Simulation summary

GGA-PBE gives hexagonal sodium osmium oxide (Na₂OsO₄) (P6̄2m) (under biaxial strain of -1.2% in the (0001) plane) an average volume per atom of 12.2 Å3/atom.
GGA-PBEsol predicts that monoclinic manganese nickel fluoride (Mn₃NiF₈) (P2/m) has an average volume per atom of 12.3 Å3/atom.